Calculated properties

Within constrained RPA (on r²SCAN's bands without spin), CsVCl3 [P63/mmc] (bands: r2scan) is found to have a repulsion U in the frontier d bands by constrained RPA of 4.9 eV, a Hund's coupling J in the frontier d bands by constrained RPA of 0.43 eV, a ratio U/W of the frontier d bands by constrained RPA of 1.42 and a ratio of the cost of moving an electron between two ions to its orbitals' spread by hopping of 4.03.
Be3As2 [P42/nmc] was studied in r²SCAN+rVV10, where its density equals 3.99 g/cm³, its energy above competing phases equals -28 meV/atom and its cohesive energy equals 3.73 eV/atom.